{"formula": "Ba3STe2", "sg": "I4/mmm", "xc": "SCAN+rVV10", "remark": "doubtful", "electron band mass [m0]": 0.39}
{"formula": "LuGeNO2", "sg": "Imma", "xc": "HSE", "electron band mass [m0]": 0.73}
{"formula": "RbCsPtF6", "sg": "P312", "xc": "SOGGA", "electron band mass [m0]": 3.32}
{"formula": "Ca2SeF2", "sg": "I4/mmm", "xc": "HSE", "electron band mass [m0]": 1.30}
{"formula": "Sr2Sc2O2S3", "sg": "C2/m", "xc": "r²SCAN", "electron band mass [m0]": 0.78}
{"formula": "Mn3V2O8", "sg": "P-1", "xc": "r²SCAN", "electron band mass [m0]": 2.67}
{"formula": "Cs2KRbAg2P2", "sg": "Pm", "xc": "GGA-PBEsol", "remark": "doubtful", "electron band mass [m0]": 0.37}
{"formula": "Hg2Zn3S4Se", "sg": "R3m", "xc": "GGA-PBEsol", "electron band mass [m0]": 0.06}
{"formula": "MgCd3SeSTe2", "sg": "Pm", "xc": "HSE12", "electron band mass [m0]": 0.16}
{"formula": "K2HgSiS3Se", "sg": "Cm", "xc": "WC", "electron band mass [m0]": 0.24}
{"formula": "BaCaCdO3", "sg": "Cmcm", "xc": "r²SCAN", "electron band mass [m0]": 0.45}
{"formula": "Cs2MnCl5Br", "sg": "I4mm", "xc": "SCAN+rVV10", "electron band mass [m0]": 1.20}
{"formula": "Ba2ScAsO6", "sg": "Fm-3m", "xc": "MS2", "electron band mass [m0]": 0.58}
{"formula": "HgTa2O6", "sg": "Imm2", "xc": "r2SCAN+rVV10", "electron band mass [m0]": 0.59}
{"formula": "Ba2ZrSnO6", "sg": "P4/mmm", "xc": "vdW-DF3-opt2", "electron band mass [m0]": 0.32}
{"formula": "Ge3Si7", "sg": "I-4m2", "xc": "r²SCAN", "electron band mass [m0]": 0.27}
{"formula": "BaZrWO6", "sg": "P312", "xc": "LDA", "electron band mass [m0]": 2.01}
{"formula": "Rb2NaInF6", "sg": "I4/m", "xc": "r²SCAN", "remark": "doubtful", "electron band mass [m0]": 0.57}
{"formula": "Cd3HgZn2S6", "sg": "P3m1", "xc": "GGA-PBEsol", "electron band mass [m0]": 0.10}
{"formula": "Cd3NCl2I", "sg": "Pm", "xc": "r²SCAN", "electron band mass [m0]": 0.21}
{"formula": "AlNbO4", "sg": "P2/c", "xc": "mBJ", "electron band mass [m0]": 1.71}
{"formula": "SrLu2S2H4", "sg": "I4/mmm", "xc": "r2SCAN+D3(BJ)-ATM", "electron band mass [m0]": 0.71}
{"formula": "GaAl4PAs4", "sg": "Imm2", "xc": "LDA", "remark": "doubtful", "electron band mass [m0]": 0.36}
{"formula": "GaAl2N3", "sg": "I-4m2", "xc": "GGA-PBEsol", "remark": "doubtful", "electron band mass [m0]": 0.38}